First-principles data

Within HSE06 on r²SCAN geometries, a Ga atom (neighbours O at 1.83, 1.85 and 1.89 Å; nearest metal Ga at 3.10 Å; 2.04 Å from the defect) with the most spin in its sphere at an O vacancy (charge +1; the missing O was bonded to 1 In and 3 Ga; nearest metals Ga at 2.0 Å, Ga at 2.3 Å, Ga at 2.4 Å, In at 2.5 Å and Ga at 3.7 Å) in a-InGaZnO<sub>4</sub> (remark: a learned potential made the glass; it may ionize in a larger cell; this form is never the stable one in HSE06) is found to have a s-like net spin within the atom's PAW radius of 0.126 electrons, a p-projected spin density integrated over the atomic PAW sphere of 0.105 electrons and a d component of the site-projected spin magnetisation (PAW sphere) of 0.006 electrons.